Computed values

Within DFT (r2SCAN), Rb₂AgAsS₄ [Fddd] is found to have a magnetic moment of 0.00 μ_B/atom.
A (0 1 0)-oriented surface of TiGaSi [Cmcm] was studied in DFT (r2SCAN), where its r²SCAN adsorption energy of F equals -2.046 eV.